{"formula": "β-Si3N4(0001) with NH2 and NH coverages of 6.0 and 6.0 nm⁻²", "case": "band of the N-H stretch of hydrogen-bonded NH bonded to two Si (mixed with the antisymmetric C-H stretch of CH2 bonded to C and Si; the lower in wavenumber of 2 such; 2 modes per cell) at the reacting site after the step N-H* + Si(nPr)Cl3 → N-Si(nPr)Cl2* + HCl, cell area 1.5 nm²", "xc": "PBEsol", "remark": "such values missed their lab check in r2SCAN+rVV10; the product may have lower forms", "intensity-weighted band center in the harmonic approximation [1/cm]": 2890}
{"formula": "hydroxylated monoclinic ZrO2(-111), with 4.5 bridging OH per nm²", "case": "reaction O-H* + Mo(NtBu)2(NMe2)2 → O-Mo(NtBu)2(NMe2)* + HNMe2 (Mo(NtBu)2(NMe2)2 = bis(tert-butylimido)bis(dimethylamido)molybdenum), 1.33 nm² cell", "xc": "optB88-vdW//r²SCAN+rVV10", "remark": "not checked against measurements", "reaction energy from the separated reactants to the adsorbed products [eV]": -1.59, "ΔEr for non-interacting reactants going to non-interacting products [eV]": -1.42, "product desorption energy [eV]": 0.17}
{"formula": "amorphous ternary oxide containing indium and gallium in a mole ratio of 1 to 5", "case": "Ga atom (neighbours O at 1.86, 1.92 and 1.94 Å; nearest metal Ga at 3.09 Å; 1.55 Å from the defect) with the most spin in its sphere at an O vacancy (charge +1; the missing O was bonded to 1 In and 2 Ga; nearest metals Ga at 1.5 Å, Ga at 2.5 Å, In at 2.6 Å, In at 3.4 Å and Ga at 3.6 Å)", "xc": "LAK on r²SCAN geometries", "remark": "not checked against measurements; a learned potential made the glass; the isotropic part lacks core polarization; this form is never the stable one in HSE06", "⁶⁹Ga Fermi-contact hyperfine constant [MHz]": 3385, "⁶⁹Ga principal HFCC (smallest in magnitude) [MHz]": 3310, "intermediate-magnitude principal component of the gallium-69 hyperfine interaction [MHz]": 3311, "principal ⁶⁹Ga HFCC (largest in magnitude) [MHz]": 3535}
{"formula": "gaseous SnMe(NH2)2", "case": "name: diamido(methyl)tin", "xc": "CCSD(T)//ωB97X-D3(BJ)", "remark": "not checked against measurements", "vertical IE [eV]": 7.10, "adiabatic ionization potential [eV]": 6.30, "electron affinity (vertical) [eV]": 1.20, "electron affinity (adiabatic) [eV]": 1.89, "vertical electron detachment energy of the anion [eV]": 2.57}